Simulation summary

* wurtzite AlN in P63mc, Si on Al's site next to a vacancy of N, charge +1, Cs symmetry, atom: the defect's Si, with 3 N as neighbours: RPBE at r²SCAN's lattice Einstein wavenumber ν̃_E in the stiffest direction with the remaining atoms held fixed 462 cm⁻¹